First-principles data

LiIrF6 (space group #148) by LDA → net magnetic moment 0.25 μB per atom
Ce2PtRh5B2 (space group #139) by r²SCAN → net magnetic moment 0.10 μB per atom
Fe2CoAuN (space group #123) by GGA-PBEsol → net magnetic moment 1.20 μB per atom
Fe2IrAl3 (space group P4/mmm) by r²SCAN → net magnetic moment 0.24 μB per atom
(001) Fe2Co3Ni4 surface (space group #12), 10.5 Å thick layer by GGA-PBEsol → net magnetic moment 1.45 μB per atom
FeCo2Ga (space group Fm-3m), (110) surface, 4.0 Å film by GGA-PBEsol → net magnetic moment 1.26 μB per atom
FeRh2Al3 (space group P4/mmm), (110) surface, 4.1 Å film by HISS → net magnetic moment 0.40 μB per atom
NbCo2Ga (space group Fm-3m), (110) surface, 8.3 Å film by GGA-PBEsol → net magnetic moment 0.07 μB per atom
YMnFeGe2, slab cut parallel to the (100) plane, approximately 8 Å thick, with Re on the outermost Mn sites by r²SCAN → net magnetic moment 0.66 μB per atom
Pd8Cu, slab cut parallel to the (110) plane, around 12 Å thick, {100} surface in the parent cubic setting, substitutional Ni on the outermost Pd sites by HSE → net magnetic moment 0.45 μB per atom
(100) RuFeSi surface (space group #63), 5.7 Å thick layer by GGA-PBEsol → net magnetic moment 0.84 μB per atom
MnAsSe4 (space group C2/m), sheet, 2 layers by r2SCAN+rVV10 → net magnetic moment 0.40 μB per atom
EuIn2 (space group #74) by GGA-PBEsol → net magnetic moment 2.38 μB per atom
TiVO4 (space group C2/m), (001) surface, 12.3 Å film by r²SCAN → net magnetic moment 0.17 μB per atom
Cs2NiCl5 (space group #107) by r2SCAN+rVV10 → net magnetic moment 0.12 μB per atom
Fe2Pd6Cu (space group Fmmm), (100) surface, 5.8 Å film by r²SCAN → net magnetic moment 0.98 μB per atom